{"compound": "MgB9N", "space_group": "R-3m", "method": "DFT-HSE06", "magnetic moment per atom [Bohr magnetons per atom]": 0.00}
{"compound": "Fe7Co", "space_group": "Im-3m", "system": "wavelength: 633, thickness: 10", "method": "DFT-r2SCAN", "minimum plasma frequency over polarization directions [eV]": 6.21, "second-highest principal plasma energy divided by the highest": 1, "optical reflectance for 633 nm light [%]": 53, "LSPR quality factor −ε′/ε″ (λ = 633 nm)": 0.04, "perceptual lightness L*": 77, "color coordinate a*": 1}